Calculated properties

| formula | symmetry | functional | volume [Å³ per atom] |
|---|---|---|---|
| AlMn3C | Pm-3m | PBEsol | 10.6 |
| Si2CGe | R3m | PBEsol | 14.7 |